aqueous cleavage of the Si-O bond of Si(OH)-O at a corner of the cube Si8O12, whose other corners bear H (a cluster model of SiO2) by HF with H3O⁺, 3 extra explicit H2O, [preassociated etchant] = 1 M, associative alternative to the lowest-energy path found; ωB97M-V/C-PCM//B3LYP-D4 (remark: this method missed its lab check); Δ‡G at 25 °C (greatest increase from the reactants or any preceding local minimum): 82.8 kJ mol⁻¹
acetic acid-assisted hydrolysis of the Si-N bond of SiF3-N(SiH3)2 (a cluster model of silicon nitride) in aqueous solution, plus 3 explicit H2O, etchant conc. 1 M, proceeding associatively; ωB97M-V/SMD//B3LYP-D4 (remark: this method missed its lab check; ωB97M-V's Si-N barriers are far below those from measured etch rates); Δ‡G at 25 °C (greatest increase from the reactants or any preceding local minimum): 35.0 kJ mol⁻¹; log10 of the Eyring rate constant per bond (s⁻¹) at 25 °C and 1 M etchant: 6.7; base-10 logarithm of the second-order rate constant per bond in L/(mol·s) from the Eyring equation at 25 °C and infinite dilution: 6.7
titanium silicate model compound SiF3-OTi(OH)3 undergoing H3PO4-facilitated Si–O hydrolysis in water, microsolvated by 3 extra waters, 1 mol/L etchant, associative route, not the most favorable path found; r2SCAN-D4/SMD//B3LYP-D4 (remark: this method missed its lab check; the metal has fewer neighbors than in many solids, so may react far more easily than its film; the metal may hold too few waters; forms with a further bridge, which can be much lower, were left out); Δ‡G at 25 °C (greatest increase from the reactants or any preceding local minimum): 57.1 kJ mol⁻¹
Si(GeH3)(OH)2–GeH3 + H2O (aqueous Si–Ge cleavage, SiGe cluster model), associative route in pure H₂O, 2 explicit waters in addition to the reactants; ωB97M-V/SMD//B3LYP-D4 (remark: this method missed its lab check; ωB97M-V's barriers for Ge and SiGe are far above those from measured etch rates); Δ‡G at 25 °C (greatest increase from the reactants or any preceding local minimum): 79.5 kJ mol⁻¹; log10 of the reaction rate per bond in 1/s from the Eyring equation for pure water at 25 °C: -1.1
Ge–Ge bond rupture on HF2⁻ attack in aqueous medium (germanium represented by the cluster Ge(OH)2F–GeH3), plus 3 explicit H2O, etchant conc. 1 M, proceeding associatively; LC-ωPBE-D3(BJ)/SMD//B3LYP-D4 (remark: this method missed its lab check; B3LYP-D4 and ωB97M-V disagree, so the saddle may be misplaced; ωB97M-V's barriers for Ge and SiGe are far above those from measured etch rates); Δ‡G at 25 °C (greatest increase from the reactants or any preceding local minimum): 155.5 kJ mol⁻¹; log10 of the Eyring rate constant per bond (s⁻¹) at 25 °C and 1 M etchant: -14.5
the aqueous cleavage of the Ga-As bond of Ga(OH)2(H2O)-AsH2 (a cluster model of GaAs) by acetic acid, 3 further explicit waters, etchant at 1 mol/L, a path on which the metal first binds the new group; ωB97M-V/C-PCM//B3LYP-D4 (remark: this method missed its lab check; the metal has fewer neighbors than in many solids, so may react far more easily than its film; the metal may hold too few waters; ωB97M-V's barriers on metals are below measured ones); Δ‡G at 25 °C (greatest increase from the reactants or any preceding local minimum): 87.8 kJ mol⁻¹; log10 of the Eyring rate constant per bond (s⁻¹) at 25 °C and 1 M etchant: -2.6
the aqueous cleavage of the Si-Sb bond of SiH2(OH)-SbH2 (a cluster model of antimony-doped silicon) by water (helped by H3PO4), 3 further explicit waters, etchant at 1 mol/L, direct path with no adduct; LC-ωPBE-D3(BJ)/SMD//B3LYP-D4 (remark: this method missed its lab check); Δ‡G at 25 °C (greatest increase from the reactants or any preceding local minimum): 78.1 kJ mol⁻¹; log10 of the Eyring rate constant per bond (s⁻¹) at 25 °C and 1 M etchant: -0.9
the aqueous cleavage of the Ge-N bond of Ge(OH)3-NHGeH3 (a cluster model of germanium oxynitride) by water, 3 further explicit waters, in pure water, an alternative to the lowest path found, associative path; PBE0-D3(BJ)/SMD//B3LYP-D4 (remark: this method missed its lab check); Δ‡G at 25 °C (greatest increase from the reactants or any preceding local minimum): 54.0 kJ mol⁻¹
the aqueous cleavage of the Ge-H bond of GeH2(GeH3)-H (a cluster model of germanium) by OH⁻ with N(CH3)4⁺, 3 further explicit waters, etchant at 1 mol/L, its parts already together, an alternative to the lowest path found, direct path with no adduct; r2SCAN-D4/SMD//B3LYP-D4 (remark: this method missed its lab check; ωB97M-V's barriers for Ge and SiGe are far above those from measured etch rates); Δ‡G at 25 °C (greatest increase from the reactants or any preceding local minimum): 115.9 kJ mol⁻¹
the aqueous cleavage of the Ti-O bond of TiF3-OTi(OH)3 (a cluster model of TiO2) by HF2⁻, 3 further explicit waters, etchant at 1 mol/L, a path on which the metal first binds the new group; ωB97M-V/SMD//B3LYP-D4 (remark: this method missed its lab check; the metal has fewer neighbors than in many solids, so may react far more easily than its film; the metal may hold too few waters; ωB97M-V's barriers on metals are below measured ones; forms with a further bridge, which can be much lower, were left out); Δ‡G at 25 °C (greatest increase from the reactants or any preceding local minimum): 70.2 kJ mol⁻¹; log10 of the Eyring rate constant per bond (s⁻¹) at 25 °C and 1 M etchant: 0.5
aqueous-phase Si–N bond cleavage by H2O, assisted by H3PO4, at the SiF2-NH linkage of the ring SiF2NH(SiH2NH) (cluster model of silicon nitride), plus 3 explicit H2O, etchant conc. 1 M, proceeding associatively; LC-ωPBE-D3(BJ)/SMD//B3LYP-D4 (remark: this method missed its lab check; another path, with a much lower barrier, may be taken instead; ωB97M-V's Si-N barriers are far below those from measured etch rates); Δ‡G at 25 °C (greatest increase from the reactants or any preceding local minimum): 48.0 kJ mol⁻¹; log10 of the Eyring rate constant per bond (s⁻¹) at 25 °C and 1 M etchant: 4.4
HCl attack on an In(NH2)2(NH3)-NHIn(NH2)2(NH3) cluster representing InN with In–N bond rupture in aqueous medium, 3 extra explicit H2O, [preassociated etchant] = 1 M, via initial coordination of the entering group to the metal; PBE0-D3(BJ)/SMD//B3LYP-D4 (remark: this method missed its lab check; the metal has fewer neighbors than in many solids, so may react far more easily than its film; the metal may hold too few waters; ωB97M-V's barriers on metals are below measured ones; forms with a further bridge, which can be much lower, were left out); Δ‡G at 25 °C (greatest increase from the reactants or any preceding local minimum): 68.7 kJ mol⁻¹; log10 of the per-bond transition state theory rate in s⁻¹ at 25 °C with 1 M preformed etchant complex: 0.7
Sn–O bond cleavage in Sn(OH)3-OSn(OH)3 (a cluster model of SnO2) by aqueous NH2OH attacking through its O atom, extra explicit waters: 3, etchant: 1 M, path: new group binds to the metal first; ωB97M-V/SMD//B3LYP-D4 (remark: this method missed its lab check; the metal has fewer neighbors than in many solids, so may react far more easily than its film; the metal may hold too few waters; ωB97M-V's barriers on metals are below measured ones; forms with a further bridge, which can be much lower, were left out); Δ‡G at 25 °C (greatest increase from the reactants or any preceding local minimum): 41.9 kJ mol⁻¹; log10 of the Eyring rate constant per bond (s⁻¹) at 25 °C and 1 M etchant: 5.5
the aqueous cleavage of the Sc-O bond of Sc(OH)2(H2O)-OSi(OH)3 (a cluster model of a silicate of Sc) by acid hydrolysis with H3O⁺, 3 further explicit waters, etchant at 1 mol/L, hydrolysis; ωB97M-V/SMD//B3LYP-D4 (remark: this method missed its lab check; the metal has fewer neighbors than in many solids, so may react far more easily than its film; the metal may hold too few waters; ωB97M-V's barriers on metals are below measured ones; forms with a further bridge, which can be much lower, were left out); Δ‡G at 25 °C (greatest increase from the reactants or any preceding local minimum): 59.0 kJ mol⁻¹; log10 of the Eyring rate constant per bond (s⁻¹) at 25 °C and 1 M etchant: 2.5
the aqueous cleavage of the Si-N bond of SiF2-NH in the ring SiF2NH(SiH2NH) (a cluster model of silicon nitride) by F⁻, 3 further explicit waters, etchant at 1 mol/L, associative path; ωB97M-V/SMD//B3LYP-D4 (remark: this method missed its lab check; ωB97M-V's Si-N barriers are far below those from measured etch rates); Δ‡G at 25 °C (greatest increase from the reactants or any preceding local minimum): 31.5 kJ mol⁻¹; log10 of the Eyring rate constant per bond (s⁻¹) at 25 °C and 1 M etchant: 7.3; base-10 logarithm of the second-order rate constant per bond in L/(mol·s) from the Eyring equation at 25 °C and infinite dilution: 7.3
splitting of GeF3-OSiH3 (model cluster for the oxide of SiGe) at its Ge–O bond by HF together with H3O⁺ in aqueous medium, associative reaction path, 1 M etchant as a preformed complex, 3 added explicit waters; r2SCAN-D4/SMD//B3LYP-D4 (remark: this method missed its lab check; the vibrations don't confirm a saddle); Δ‡G at 25 °C (greatest increase from the reactants or any preceding local minimum): 30.6 kJ mol⁻¹; log10 of the per-bond transition state theory rate in s⁻¹ at 25 °C with 1 M preformed etchant complex: 7.4
Si–N bond cleavage by aqueous HF2⁻ in the silicon nitride cluster model Si(OH)3-NH2, 1 M etchant, no further explicit water, associative pathway, an alternative to the lowest one found; LC-ωPBE-D3(BJ)/SMD//B3LYP-D4 (remark: this method missed its lab check; with so few waters the barrier may be far off; ωB97M-V's Si-N barriers are far below those from measured etch rates); Δ‡G at 25 °C (greatest increase from the reactants or any preceding local minimum): 55.6 kJ mol⁻¹
low-k OSG hydrolysis in water with H3PO4 assisting (cluster Si(CH3)2F-OSiH3, Si-O bond broken), plus 3 explicit H2O, etchant conc. 1 M, proceeding associatively; ωB97M-V/SMD//B3LYP-D4 (remark: this method missed its lab check); Δ‡G at 25 °C (greatest increase from the reactants or any preceding local minimum): 90.7 kJ mol⁻¹; log10 of the Eyring rate constant per bond (s⁻¹) at 25 °C and 1 M etchant: -3.1; base-10 logarithm of the second-order rate constant per bond in L/(mol·s) from the Eyring equation at 25 °C and infinite dilution: -3.1
reaction in which two HF molecules split the Si–C bond of Si(OSiH3)2(OH)–CH3 (a cluster model of a low-dielectric-constant organosilicate) in water, 3 extra explicit H2O, [preassociated etchant] = 1 M, associative alternative to the lowest-energy path found; LC-ωPBE-D3(BJ)/SMD//B3LYP-D4 (remark: this method missed its lab check); Δ‡G at 25 °C (greatest increase from the reactants or any preceding local minimum): 182.9 kJ mol⁻¹
water-induced splitting of the Si–N linkage of Si(NH2)2(OH)-NH2 (a molecular model of silicon nitride) in aqueous media, 3 further explicit waters, in pure water, a second alternative to the lowest path found, associative path; ωB97M-V/C-PCM//B3LYP-D4 (remark: this method missed its lab check; ωB97M-V's Si-N barriers are far below those from measured etch rates); Δ‡G at 25 °C (greatest increase from the reactants or any preceding local minimum): 72.7 kJ mol⁻¹
aqueous cleavage of the Ge-Ge bond of Ge(OH)-Ge at a corner of a ten-atom cage cut from germanium and capped with H, as on a (111) face (a cluster model of germanium) by F⁻, adduct-free direct pathway, 1 M etchant, 3 added explicit waters; ωB97M-V/C-PCM//B3LYP-D4 (remark: this method missed its lab check; ωB97M-V's barriers for Ge and SiGe are far above those from measured etch rates); Δ‡G at 25 °C (greatest increase from the reactants or any preceding local minimum): 132.4 kJ mol⁻¹; log10 of the Eyring rate constant per bond (s⁻¹) at 25 °C and 1 M etchant: -10.4
the aqueous cleavage of the Si-Si bond of SiF3-SiH(SiH3)2 (a cluster model of silicon) by HF, 3 further explicit waters, etchant at 1 mol/L, associative path; PBE0-D3(BJ)/SMD//B3LYP-D4 (remark: this method missed its lab check; B3LYP-D4 and ωB97M-V disagree, so the saddle may be misplaced; a lower path may exist); Δ‡G at 25 °C (greatest increase from the reactants or any preceding local minimum): 87.5 kJ mol⁻¹; log10 of the Eyring rate constant per bond (s⁻¹) at 25 °C and 1 M etchant: -2.5
acid hydrolysis of the Zr–N bond by aqueous H3O⁺ in the ZrF3-NHZr(OH)3 cluster model of an oxidized zirconium nitride surface, 3 additional explicit water molecules, 1 M etchant, hydrolysis; LC-ωPBE-D3(BJ)/SMD//B3LYP-D4 (remark: this method missed its lab check; the metal has fewer neighbors than in many solids, so may react far more easily than its film; the metal may hold too few waters; ωB97M-V's barriers on metals are below measured ones; forms with a further bridge, which can be much lower, were left out); Δ‡G at 25 °C (greatest increase from the reactants or any preceding local minimum): 67.8 kJ mol⁻¹; log10 of the Eyring rate constant per bond (s⁻¹) at 25 °C and 1 M etchant: 0.9
the aqueous cleavage of the Si-O bond of Si(OH)3-OC2H5 (a cluster model of deposited SiO2) by HF with H3O⁺, 3 further explicit waters, etchant at 1 mol/L, its parts already together, an alternative to the lowest path found, associative path; r2SCAN-D4/SMD//B3LYP-D4 (remark: this method missed its lab check); Δ‡G at 25 °C (greatest increase from the reactants or any preceding local minimum): 61.1 kJ mol⁻¹